First-principles data

With r2SCAN meta-GGA, we obtain for the (0001) facet of MgAu₈ (P3̄1m, trigonal) a surface energy of 0.85 J/m2.